First-principles data

Q: What does LAK give for ordered CdS0.75Te0.25 [Cm] (remark: doubtful)?
A: The direction-averaged hole mass m_h (harmonic mean) is 0.390 mₑ.

Q: What does N12 give for the Mn_Cu defect in AgCuAl6 [Fm-3m] (1 out of 4) (remark: doubtful: it includes the strain energy of another functional's geometry)?
A: The substitution energy E_sub is -0.3 eV.

Task: estimate the SOGGA result for the Rh_Zn defect in IGZO [R3m] (1 out of 7) (remark: doubtful: the moment doesn't fit the electron count, so bands are partly filled on this k-mesh).
Answer: total spin moment per cell 1.222 Bohr magnetons and maximum site-projected spin moment 0.946 Bohr magnetons

Q: What does HSE06+BSE give for karrooite (magnesium dititanate) [Cmcm]?
A: The E_b^exc of the direct-exciton ground state is 0.585 eV, the E_X (lowest bright state) is 4.053 eV and the index of refraction at 589 nm (excitons included) is 2.315.
In experiments on it, the refractive index is 2.23 (at 589 nm, greatest principal value).